Calculated properties

At the r2SCAN, with a whole hole level, AgS₂ (Pa3̄, No. 205) (element: S, hole: whole) shows a first inflection of the S K edge with a whole hole of 2469.8 eV, a first peak of the S K edge with a whole hole of 2471.5 eV, a cross-section at the first peak of the S K edge with a whole hole of 0.248 Mb and a tallest peak of the S K edge with a whole hole of 2471.5 eV.